Computed values

We ran LAK on TiN (#189) and found that its D(E) averaged from about 0.4 eV below to about 0.4 eV above E_F is 0.645 states/eV per atom.
When the (11-20) surface of Zr2GaC (R-3m) (8.2 Å film) is calculated with r²SCAN, the D(E) averaged from about 0.2 eV below to about 0.2 eV above E_F is 0.595 states/eV per atom.
We ran PBEsol on ordered RhAs0.5Sb0.5 (#14) and found that its bulk modulus B_0 is 161 GPa.
We ran HSE06 on Sc3Zn4Si2 (#189) and found that its bulk modulus B_0 is 98 GPa.
We ran MACE-MPA-0 (machine-learned potential) on Co4Pt3Pd (P4/mmm) and found that its elastic stiffness coefficient c44 is 132.6 GPa and its Poisson's ratio ν_H in the Hill approximation is 0.293.
We ran r²SCAN on CrNi3Mo4B4 (#39) and found that its volume is 10.5 A^3/atom.
When a neutral indium vacancy (site 1 of 4) in In4Ga2P3Sb3 (#1) (36-atom supercell) is calculated with r²SCAN, the mean outward NN displacement Δr around the defect is -0.283 Å and the maximum displacement of a host atom from its unrelaxed position is 0.537 Å.
When a neutral aluminum vacancy in HfCrRuAl (#216) (vs. pure elements, 32 atoms/cell) is calculated with TM, the E_f is 5.23 eV.
When the KAuCl2(010) surface (#12) (14.8 Å thick) is calculated with r²SCAN, the electron affinity (EA) is 2.30 eV.
We ran HSE06 on Ca2AlGaAs2O2 (#8) and found that its ρ_calc is 3.955 g cm⁻³, its average nearest-neighbour interatomic distance is 2.097 Å, its unit cell dimension a is 23.86 Å, its unit-cell edge length b is 3.900 Å, its lattice constant c is 6.752 Å and its ∠(a, c) of the conventional cell is 106.4 degrees.
When MoNiAu2 (P4mm) is calculated with HSE12, the calculated bandgap energy is 0.00 eV.
We ran MS1 on a tin-on-yttrium substitution in thortveitite-type Y2Si2O7 (1-in-6 replacement) and found that its total spin magnetic moment of the cell is 0.999 Bohr magnetons and its maximum atom-resolved spin moment is 0.434 Bohr magnetons.
We ran HISS on the MoCoNi2Si5(100) surface (#119) (3.8 Å thick) (remark: doubtful: it includes the strain energy of another functional's geometry) and found that its E_surf is 1.82 J m⁻².
We ran PBEsol on a magnesium-on-indium substitution in InCrO2 (#166) (1-in-7 replacement) and found that its unit cell dimension a is 2.973 Å, its lattice constant c is 19.47 Å, its mean dopant-site bond length (CN = 2) is 2.139 Å and its volumetric strain based on volume per atom is -1.434 %.
We ran r²SCAN on the Pd4Au5(100) surface (#139) (17.0 Å thick) and found that its work function Φ is 4.86 eV.
When a sheet of InGaSe2 (Imm2) (2 layers) is calculated with HSE06+D3, the calculated minimum direct band gap is 2.070 eV.
We ran PBEsol+DMFT on a 2D form of VSn2S4Se2 (#12) (1 layer thick) and found that its largest screened d-shell local moment in the paramagnetic phase is 1.191 Bohr magnetons, its highest instantaneous on-site magnetic moment of the d electrons is 1.941 Bohr magnetons and its mass enhancement factor is 2.021.
When ZrNbTe4 (#12) is calculated with SG4, the D(E) averaged from about 0.4 eV below to about 0.4 eV above E_F is 0.577 states/eV per atom.
We ran r²SCAN on the (10-10) surface of NbCo2 (P63/mmc) (4.1 Å film) and found that its total magnetic moment per atom is 0.96 μB per atom.
We ran HSE06 on a neutral tellurium antisite on the zirconium site in a sheet of ZrTeS4 (36-atom supercell) and found that its calculated width of the largest electronic gap close to E_F is 1.830 eV and its calculated energy gap between occupied and unoccupied states is 1.830 eV.
We ran r²SCAN on the Pd4Au2Cu5(100) surface (#12) (19.2 Å thick) and found that its average nearest-neighbour interatomic distance is 2.604 Å, its distance between the top and bottom atomic planes of the slab is 18.22 Å and its minimum nearest-neighbour distance is 2.442 Å.
When the (101) surface of TaMoN (P4/nmm) (11.4 Å film) is calculated with HSE06 (remark: doubtful: it includes the strain energy of another functional's geometry), the E_surf is 3.58 J m⁻².
When the BiInO3(11-20) surface (#161) (8.8 Å thick) is calculated with r²SCAN, the E_surf is 1.07 J m⁻².
When the TiAlN(100) surface (#119) (8.3 Å thick) is calculated with LDA (remark: doubtful: it includes the strain energy of another functional's geometry), the E_surf is 1.52 J m⁻².